Computed values

- gas-phase ion-pair formation e⁻ + BCl3(OMe2) → BCl3⁻ + Me2O⁺ + e⁻: ωB97M-V//ωB97X-D3(BJ) (remark: not checked against measurements) thermochemical onset at 0 K 9.87 eV
- gas-phase electron-impact dissociative ionization Ir(PF3) + e⁻ → Ir⁺ + PF3 + 2e⁻: CCSD(T)//ωB97X-D3(BJ) (remark: not checked against measurements; a ground state's spin is unsure) thermochemical onset at 0 K 11.34 eV
- gas-phase dissociative ionization e⁻ + Hf(OMe) → Hf⁺ + OCH3 + 2 e⁻: ωB97M-V//ωB97X-D3(BJ) (remark: not checked against measurements; spin-contaminated; an atom's spin-orbit lowering may be too small) thermochemical onset at 0 K 11.60 eV
- Si(OH)3⁻ + Cl dissociation channel of electron attachment to an isolated SiCl(OH)3 molecule: ωB97M-V//ωB97X-D3(BJ) (remark: not checked against measurements) thermochemical onset at 0 K 3.72 eV
- SiFClI⁺ formation from gas-phase SiFCl2I (e⁻ + SiFCl2I → SiFClI⁺ + Cl + 2e⁻): PBE0-D3(BJ)//ωB97X-D3(BJ) (remark: not checked against measurements) thermochemical onset at 0 K 12.46 eV
- gas-phase ion-pair formation e⁻ + InCl2(dmae) → InCl2⁻ + dmae⁺ (rearranged) + e⁻, dmae: 2-dimethylaminoethoxo: r2SCAN-D4//ωB97X-D3(BJ) (remark: not checked against measurements) thermochemical onset at 0 K 5.61 eV
- gas-phase EI fragmentation pathway CF3OCF3 + e⁻ → CF3OCF2 + F⁺ + 2e⁻, parent molecule: bis(trifluoromethyl) ether: CCSD(T)//ωB97X-D3(BJ) thermochemical onset at 0 K 22.73 eV
- gas-phase EI fragmentation pathway SbOCl + e⁻ → SbCl + O⁺ + 2e⁻: r2SCAN-D4//ωB97X-D3(BJ) (remark: not checked against measurements) thermochemical onset at 0 K 18.21 eV
- gas-phase dissociative electron attachment e⁻ + LaCp2 → LaCp⁻ + Cp: ωB97M-V//ωB97X-D3(BJ) (remark: not checked against measurements) thermochemical onset at 0 K 3.69 eV
- the gas-phase dissociative electron attachment e⁻ + AlMe2(SiCl3) → AlMe2⁻ + SiCl3: B2GP-PLYP-D3(BJ)//ωB97X-D3(BJ) (remark: not checked against measurements) thermochemical onset at 0 K 2.37 eV
- gas-phase EI fragmentation pathway TiHF3 + e⁻ → TiF3 + H⁺ + 2e⁻: r2SCAN-D4//ωB97X-D3(BJ) (remark: not checked against measurements) thermochemical onset at 0 K 16.13 eV
- B(PH3)⁺ formation from gas-phase BH(PH3) (e⁻ + BH(PH3) → B(PH3)⁺ + H + 2e⁻): PBE0-D3(BJ)//ωB97X-D3(BJ) (remark: not checked against measurements) thermochemical onset at 0 K 11.04 eV
- gas-phase EI fragmentation pathway AsClBr2 + e⁻ → AsBr2 + Cl⁺ + 2e⁻: ωB97M-V//ωB97X-D3(BJ) (remark: not checked against measurements) thermochemical onset at 0 K 16.08 eV
- the gas-phase ion-pair formation e⁻ + SF2Br → SFBr⁺ + F⁻ + e⁻: B2GP-PLYP-D3(BJ)//ωB97X-D3(BJ) (remark: not checked against measurements) thermochemical onset at 0 K 8.12 eV
- gas-phase ion-pair dissociation e⁻ + SnBrI2 → SnI2⁺ (rearranged) + Br⁻ + e⁻: CCSD(T)//ωB97X-D3(BJ) (remark: not checked against measurements) thermochemical onset at 0 K 7.03 eV
- the gas-phase dissociative electron attachment e⁻ + ReCl5 → ReCl4⁻ + Cl: ωB97M-V//ωB97X-D3(BJ) (remark: not checked against measurements; far from the other functionals) thermochemical onset at 0 K -1.11 eV
- gas-phase dissociative electron attachment e⁻ + SeH(SMe) → SeH⁻ + SMe: ωB97M-V//ωB97X-D3(BJ) (remark: not checked against measurements) thermochemical onset at 0 K 0.22 eV
- the gas-phase dissociative electron attachment e⁻ + AlMe2(SiMe3) → AlMe(SiMe3)⁻ + CH3: B2GP-PLYP-D3(BJ)//ωB97X-D3(BJ) (remark: not checked against measurements) thermochemical onset at 0 K 2.35 eV
- gas-phase dissociative attachment (e + FeH(CO) → CO + FeH⁻): PBE0-D3(BJ)//ωB97X-D3(BJ) (remark: not checked against measurements) thermochemical onset at 0 K 0.77 eV
- gas-phase dipolar dissociation e⁻ + PH → P⁺ + H⁻ + e⁻: B2GP-PLYP-D3(BJ)//ωB97X-D3(BJ) (remark: not checked against measurements) thermochemical onset at 0 K 12.82 eV
- the gas-phase dissociative electron attachment e⁻ + GeHI3 → GeI3 + H⁻: ωB97M-V//ωB97X-D3(BJ) (remark: not checked against measurements) thermochemical onset at 0 K 2.19 eV
- gas-phase ion-pair formation e⁻ + SnF(dmamp) → Sn(dmamp)⁺ + F⁻ + e⁻, dmamp: 1-dimethylamino-2-methyl-2-propoxo: r2SCAN-D4//ωB97X-D3(BJ) (remark: not checked against measurements) thermochemical onset at 0 K 7.59 eV
- the gas-phase dissociative ionization e⁻ + AlMe2(SH) → AlMe2⁺ + SH + 2 e⁻: CCSD(T)//ωB97X-D3(BJ) (remark: not checked against measurements) thermochemical onset at 0 K 10.39 eV
- gas-phase dissociative ionization e⁻ + AlH2Ph → AlHPh + H⁺ + 2 e⁻: r2SCAN-D4//ωB97X-D3(BJ) (remark: not checked against measurements) thermochemical onset at 0 K 17.06 eV